Computed values

| Formula | System | Theory | Remark | Result |
|---|---|---|---|---|
| α-In2Se3-like In2S3 homobilayer in AcBbA BcCaB registry (bottom layer tetrahedral side up, top layer tetrahedral side down) | under a vertical pressure of 2 GPa, sites lettered from the bottom, anions in capitals | optB86b-vdW | not checked against measurements; a layer's own planes slip at some shifts, so it may keep its form only by symmetry | calculated bandgap 0.94 eV |
| wurtzite ZnO with Be on 8.33% of the cation sites | (0001) film at +1% biaxial strain, one quasi-random Zn44Be4O48 cell, lowest unconstrained path found for polarization reversal in 48 formula units | HSE06 on r2SCAN+rVV10 geometries | - | calculated bandgap (at the transition state) 2.81 eV |
| AlN in the NaCl (B1) structure containing 8.33% beryllium and 8.33% silicon on the metal sites | stress-free, one quasi-random Al40Be4Si4N48 cell | GGA-PBEsol | the same calculation in HSE06 missed its lab check | calculated bandgap (counting any defect levels) 3.72 eV |
| wurtzite AlN co-doped with Ga (8.33% of cation sites) and Gd (8.33% of cation sites) | stress-free, one quasi-random Al40Ga4Gd4N48 cell, uniform polarization reversal through the layered hexagonal structure | HSE06 on r2SCAN+rVV10 geometries | 4f levels left out | calculated bandgap (at the transition state) 3.81 eV |
| tetragonal (P42/nmc) HfO2 with S on 1.56% of the anion sites | stress-free, Hf32O63S cell | HSE06 on r2SCAN+rVV10 geometries | not checked against measurements; the tetragonal cell is distorted, and is tetragonal only on average | calculated bandgap (counting any defect levels) 5.23 eV |
| (La, P) co-doped monoclinic HfO2 (P21/c) with 6.25% La and 6.25% P on the cation sites | stress-free, one quasi-random Hf28La2P2O64 cell | DFT-LDA | not checked against measurements | calculated bandgap (counting any defect levels) 3.66 eV |
| polar orthorhombic (Pca21) HfO2 with Nd on 6.25% of the cation sites and compensating vacancies on 1.56% of the O sites | (111) film at 0% biaxial strain, one quasi-random Hf30Nd2O63 cell, uniform polarization reversal with oxygen crossing the cation planes, through Pbcm | HSE06 on r2SCAN+rVV10 geometries | 4f levels left out | calculated bandgap (at the transition state) 4.95 eV |
| polar orthorhombic (Pca21) HfO2 with Sc on 6.25% of the cation sites and compensating vacancies on 1.56% of the O sites | (001) film at +1% biaxial strain, one quasi-random Hf30Sc2O63 cell, lowest unconstrained path found for polarization reversal in 32 formula units | HSE06 on r2SCAN+rVV10 geometries | - | calculated bandgap (at the transition state) 5.34 eV |
| antipolar Pbca phase of Hf0.5Zr0.5O2 with Mg substituted on 6.25% of the cation sites and 3.12% of the O sites vacant for charge compensation | clamped to the polar phase's (111) plane at +2% biaxial strain, in its own lowest orientation, one quasi-random Hf15Zr15Mg2O62 cell | HSE06 on r2SCAN+rVV10 geometries | not checked against measurements | calculated bandgap (counting any defect levels) 5.19 eV |
| wurtzite AlN co-doped with Be (12.5% of cation sites) and Ge (12.5% of cation sites) | stress-free, one quasi-random Al36Be6Ge6N48 cell, lowest unconstrained path found for polarization reversal in 48 formula units | HSE06 on r2SCAN+rVV10 geometries | - | calculated bandgap (at the transition state) 4.07 eV |
| wurtzite GaN with Li on 8.33% of the cation sites and P on 8.33% of the cation sites | stress-free, one quasi-random Ga40Li4P4N48 cell, lowest unconstrained path found for polarization reversal in 48 formula units | HSE06 on r2SCAN+rVV10 geometries | - | calculated bandgap (at the transition state) 2.07 eV |
| polar orthorhombic (Pca21) HfO2 with La on 6.25% of the cation sites and compensating vacancies on 1.56% of the O sites | (001) film at -1% biaxial strain, one quasi-random Hf30La2O63 cell, lowest unconstrained path found for polarization reversal in 32 formula units | HSE06 on r2SCAN+rVV10 geometries | - | calculated bandgap (at the transition state) 5.06 eV |
| polar o-Hf0.5Zr0.5O2 co-doped on the cation sublattice with Al (6.25%) and W (3.12%) | stress-free, one quasi-random Zr15Hf14Al2WO64 cell, uniform polarization reversal through the tetragonal structure | HSE06 on r2SCAN+rVV10 geometries | the tetragonal structure is distorted | calculated bandgap (at the transition state) 4.19 eV |
| (Mg, Ta):ZrO2, antipolar orthorhombic Pbca, Mg/(all cations) = 3.12%, Ta/(all cations) = 6.25% | stress-free, one quasi-random Zr29Ta2MgO64 cell | DFT-LDA | not checked against measurements | calculated bandgap (counting any defect levels) 3.57 eV |
| rutile TiO2 with 4 Mg for Ti and 8 Sb for Ti in 12 formula units | lowest arrangement found, stress-free, space group P42/mnm | DD-PBE0 on r2SCAN+rVV10 geometries | not checked against measurements | calculated bandgap 3.87 eV |
| hexagonal ZnO (layered, basal planes fixed flat) with 4.17% Na cation-site occupancy and a compensating O-site vacancy fraction of 2.08% | stress-free, one quasi-random Zn46Na2O47 cell | HSE06 on r2SCAN+rVV10 geometries | this method missed its lab check | calculated bandgap (counting any defect levels) 2.48 eV |
| zinc blende AlN co-doped with 8.33% Sr and 8.33% Hf on the cation sites | stress-free, one quasi-random Al40Sr4Hf4N48 cell | HSE06 on r2SCAN+rVV10 geometries | this method missed its lab check | calculated bandgap (counting any defect levels) 3.11 eV |
| vacancy-compensated In-doped zinc-blende Zn0.67Mg0.33O (In on 12.5% and vacancies on 6.25% of cation sites) | stress-free, one quasi-random Zn23Mg16In6O48 cell | r2SCAN meta-GGA | the same calculation in HSE06 missed its lab check | calculated bandgap (counting any defect levels) 1.33 eV |
| polar orthorhombic (Pca21) Hf0.5Zr0.5O2 with Sr on 3.12% of the cation sites and compensating vacancies on 1.56% of the O sites | clamped to the polar phase's (001) plane at 0% biaxial strain, in its own lowest orientation, one quasi-random Zr16Hf15SrO63 cell | r2SCAN meta-GGA | not checked against measurements | calculated bandgap (counting any defect levels) 4.09 eV |
| antipolar orthorhombic (Pbca) ZrO2 with Sr on 6.25% of the cation sites and Ta on 12.5% of the cation sites | stress-free, one quasi-random Zr26Ta4Sr2O64 cell | HSE06 on r2SCAN+rVV10 geometries | not checked against measurements | calculated bandgap (counting any defect levels) 4.59 eV |
| wurtzite AlN with Y on 25% of the cation sites, with the dopants confined to every second basal plane | stress-free, Al36Y12N48 cell, lowest unconstrained path found for polarization reversal in 48 formula units | HSE06 on r2SCAN+rVV10 geometries | - | calculated bandgap (at the transition state) 3.73 eV |
| perovskite PbTiO3 with 2 Zr for Ti in 8 formula units | one quasi-random cell, stress-free, space group P4mm | DD-PBE0 on r2SCAN+rVV10 geometries | not checked against measurements; functionals give different forms of the perovskite cell | calculated bandgap 3.26 eV |
| non-polar orthorhombic HfO2 (space group Pbcn) co-doped with 6.25 cat.% Y and 6.25 cat.% Nb | clamped to the polar phase's (001) plane at 0% biaxial strain, in its own lowest orientation, one quasi-random Hf28Y2Nb2O64 cell | HSE06 on r2SCAN+rVV10 geometries | not checked against measurements | calculated bandgap (counting any defect levels) 5.08 eV |
| (Na, Nb) co-substituted perovskite BaTiO3 (1 Na on Ba sites and 1 Nb on Ti sites per 8 formula units) | one quasi-random cell, stress-free, space group R3m | HSE06 on r2SCAN+rVV10 geometries | not checked against measurements | calculated bandgap 3.59 eV |
| polar orthorhombic (Pca21) ZrO2 with Sc on 12.5% of the cation sites and compensating vacancies on 3.12% of the O sites | (001) film at +2% biaxial strain, one quasi-random Zr28Sc4O62 cell | r2SCAN+rVV10 | not checked against measurements; the polar phase is strongly distorted | calculated bandgap (counting any defect levels) 4.01 eV |
| non-polar Pbcn phase of HfO2 with 6.25% of the cations replaced by Ba and 3.12% of the O sites vacant for charge compensation | clamped to the polar phase's (111) plane at +2% biaxial strain, in its own lowest orientation, one quasi-random Hf30Ba2O62 cell | r2SCAN meta-GGA | not checked against measurements | calculated bandgap (counting any defect levels) 4.74 eV |
| 16-formula-unit cell of α-PbO2-phase TiO2 containing 1 Ga and 1 V in place of Ti atoms | lowest arrangement found, stress-free, space group C2 | HSE06 on r2SCAN+rVV10 geometries | not checked against measurements; the α-PbO2-type cell's phonons weren't tested | calculated bandgap 3.59 eV |
| layered hexagonal AlN alloyed with Mg and Zr (8.33% and 8.33% of the cation sublattice, respectively), flat layers imposed | clamped to the wurtzite phase's (0001) plane at -3% biaxial strain, one quasi-random Al40Mg4Zr4N48 cell | DFT-LDA | the same calculation in HSE06 missed its lab check | calculated bandgap (counting any defect levels) 1.68 eV |
| non-polar orthorhombic HfO2 (space group Pbcn) co-doped with 3.12 cat.% Ca and 6.25 cat.% Ta | stress-free, one quasi-random Hf29Ta2CaO64 cell | HSE06 on r2SCAN+rVV10 geometries | not checked against measurements | calculated bandgap (counting any defect levels) 5.87 eV |
| tetragonal P42/nmc ZrO2 with Sc substituting 6.25% of the cation sites and Cl substituting 3.12% of the anion sites | stress-free, one quasi-random Zr30Sc2O62Cl2 cell | GGA-PBEsol | not checked against measurements; the tetragonal cell is distorted, and is tetragonal only on average | calculated bandgap (counting any defect levels) 3.55 eV |
| isolated slab with 6 metal-atom layers built from bulk P42/nmc Hf0.5Zr0.5O2 in the (001) orientation | indexed on a 3.6 × 3.6 × 5.2 Å cell, Hf and Zr in alternate planes, with 1 × (O replaced by 2 Cl) on each face per 26 Å² cell | HSE06 on r2SCAN+rVV10 geometries | not checked against measurements; it may have no barrier to the lower form; only metastable; the k-mesh can miss a band edge | calculated bandgap (counting any surface states) 4.46 eV |
| polar Pca2₁ ZrO2 with cation-site V and anion-site N fractions of 6.25% and 3.12% respectively | stress-free, one quasi-random Zr30V2O62N2 cell, uniform polarization reversal through the tetragonal structure | HSE06 on r2SCAN+rVV10 geometries | - | calculated bandgap (at the transition state) 3.44 eV |